We ran r2SCAN meta-GGA on hexagonal HfRhIr (space group #194) and found that its CIE L* is 75, its CIE 1976 a* coordinate is 3, its yellowness (b*) is -6 and its colour coordinate C* (CIELAB) is 7. We ran r2SCAN meta-GGA on monoclinic Ti3MoB4 (space group #6) and found that its CIE L* is 76, its CIE 1976 a* coordinate is 0.00, its yellowness (b*) is 2 and its colour coordinate C* (CIELAB) is 2. We ran r2SCAN meta-GGA on Hf2TcRu (space group Fm-3m) and found that its CIE L* is 77, its CIE 1976 a* coordinate is -4, its yellowness (b*) is 1 and its colour coordinate C* (CIELAB) is 4. We ran r2SCAN meta-GGA on hexagonal Y2Ru3Si (space group #194) and found that its CIE L* is 81, its CIE 1976 a* coordinate is -1, its yellowness (b*) is 2 and its colour coordinate C* (CIELAB) is 2. When tetragonal MgPd5P (space group #123) is calculated with r2SCAN meta-GGA, the CIE L* is 82, the CIE 1976 a* coordinate is 1, the yellowness (b*) is 3 and the colour coordinate C* (CIELAB) is 3. We ran r2SCAN meta-GGA on tetragonal Sc5Pt4Al (space group #123) and found that its CIE L* is 75, its CIE 1976 a* coordinate is 0.00, its yellowness (b*) is 22 and its colour coordinate C* (CIELAB) is 22. When Cu3Si2 (space group R-3m) is calculated with r2SCAN meta-GGA, the CIE L* is 87, the CIE 1976 a* coordinate is -2, the yellowness (b*) is -1 and the colour coordinate C* (CIELAB) is 2. We ran r2SCAN meta-GGA on orthorhombic BiMgO3 (space group #62) and found that its CIE L* is 54, its CIE 1976 a* coordinate is -2, its yellowness (b*) is 1 and its colour coordinate C* (CIELAB) is 2.